* FeB-type hafnium monoboride: r2SCAN+rVV10 formation energy -0.8 eV/atom [lab value: HfB (phase not stated): formation enthalpy -47 kcal/mol, or -1.02 eV/atom (298 K)]
* AuCu5 (#65): r2SCAN formation energy 0.0 eV/atom